Computed values

orthorhombic AlB2N3 [Cmc2_1, No. 36] / PBE / computed band gap Eg 4.95 eV